Crystal  Space group  Functional  Average DOS within approximately ±0.2 eV of the Fermi level [states/eV per atom]
LaNi2Ga  P63/mmc  mBEEF  0.682